GGA-PBEsol run on monoclinic Zn₂GeSiN₄ in P2₁, No. 4, -1.5% equibiaxial strain in (001) finished: atomic volume = 10.6 Å^3/atom
GGA-PBE run on Mo₃S₅Te, 2D form (remark: doubtful) finished: electron affinity = 3.68 eV